First-principles data

Crystal & Space group & Method & Result \\
\hline
orthorhombic Y$_{2}$Fe$_{4}$RhB$_{4}$ & Fmmm & DFT (r2SCAN) & mean Bader atomic volume of yttrium 14.2 Å³; mean Bader atomic volume of iron 11.8 Å³; mean Bader atomic volume of rhodium 18.1 Å³; mean Bader atomic volume of boron 10.0 Å³ \\
rhombohedral AuRhSe$_{2}$ & R-3m & DFT (r2SCAN) & mean Bader atomic volume of gold 29.2 Å³; mean Bader atomic volume of rhodium 15.4 Å³; mean Bader atomic volume of selenium 21.6 Å³ \\
rhombohedral Ag$_{7}$BiSe$_{6}$ & R3 & DFT (r2SCAN) & mean Bader atomic volume of silver 20.2 Å³; mean Bader atomic volume of bismuth 22.9 Å³; mean Bader atomic volume of selenium 27.8 Å³ \\
monoclinic CrTeSe$_{4}$ & C2/m & r²SCAN+rVV10 & mean Bader atomic volume of chromium 10.7 Å³; mean Bader atomic volume of tellurium 20.8 Å³; mean Bader atomic volume of selenium 28.5 Å³ \\
monoclinic Rb$_{2}$AgU$_{2}$S$_{6}$ & C2/m & r²SCAN+rVV10 & mean Bader atomic volume of rubidium 28.1 Å³; mean Bader atomic volume of silver 20.6 Å³; mean Bader atomic volume of uranium 18.8 Å³; mean Bader atomic volume of sulfur 31.3 Å³ \\
type-I clathrate Ba$_{4}$Si$_{23}$ & - & DFT (r2SCAN) & mean Bader atomic volume of barium 25.7 Å³; mean Bader atomic volume of silicon 19.7 Å³ \\
triclinic C$_{17}$H$_{15}$NO$_{5}$ & P-1 & r²SCAN+rVV10 & mean Bader atomic volume of carbon 9.7 Å³; mean Bader atomic volume of hydrogen 6.1 Å³; mean Bader atomic volume of oxygen 15.6 Å³; mean Bader atomic volume of nitrogen 6.9 Å³ \\
orthorhombic CsK$_{2}$GaBi$_{2}$ & Ibam & r²SCAN+rVV10 & mean Bader atomic volume of cesium 46.3 Å³; mean Bader atomic volume of potassium 26.5 Å³; mean Bader atomic volume of gallium 22.3 Å³; mean Bader atomic volume of bismuth 64.0 Å³ \\
monoclinic Pd$_{8}$ZnBi$_{2}$ & C2/m & DFT (r2SCAN) & mean Bader atomic volume of palladium 16.8 Å³; mean Bader atomic volume of zinc 11.7 Å³; mean Bader atomic volume of bismuth 19.7 Å³ \\
monoclinic La$_{2}$CuTe$_{4}$ & P2$_{1}$ & r²SCAN+rVV10 & mean Bader atomic volume of lanthanum 22.7 Å³; mean Bader atomic volume of copper 15.8 Å³; mean Bader atomic volume of tellurium 37.5 Å³ \\
trigonal Bi$_{2}$Sn$_{5}$S$_{8}$ & P-3m1 & r²SCAN+rVV10 & mean Bader atomic volume of bismuth 22.8 Å³; mean Bader atomic volume of tin 21.9 Å³; mean Bader atomic volume of sulfur 27.2 Å³ \\
monoclinic Nb$_{2}$Se$_{3}$ & C2/m & r²SCAN+rVV10 & mean Bader atomic volume of niobium 14.6 Å³; mean Bader atomic volume of selenium 27.7 Å³ \\
tetragonal K$_{5}$Nb(CN)$_{8}$ & I-4 & DFT (r2SCAN) & mean Bader atomic volume of potassium 21.0 Å³; mean Bader atomic volume of niobium 10.9 Å³; mean Bader atomic volume of carbon 10.8 Å³; mean Bader atomic volume of nitrogen 22.4 Å³ \\
tetragonal Y$_{2}$NbRu$_{5}$Si$_{2}$ & P4/mbm & DFT (r2SCAN) & mean Bader atomic volume of yttrium 13.7 Å³; mean Bader atomic volume of niobium 14.0 Å³; mean Bader atomic volume of ruthenium 19.7 Å³; mean Bader atomic volume of silicon 10.9 Å³ \\
orthorhombic Pb$_{2}$(CO$_{3}$)F$_{2}$ & Pbcn & DFT (r2SCAN) & mean Bader atomic volume of lead 20.6 Å³; mean Bader atomic volume of carbon 3.1 Å³; mean Bader atomic volume of oxygen 14.3 Å³; mean Bader atomic volume of fluorine 13.8 Å³ \\
tetragonal MgHf$_{2}$Ga$_{9}$ & P4/mmm & DFT (r2SCAN) & mean Bader atomic volume of magnesium 5.9 Å³; mean Bader atomic volume of hafnium 15.0 Å³; mean Bader atomic volume of gallium 18.7 Å³ \\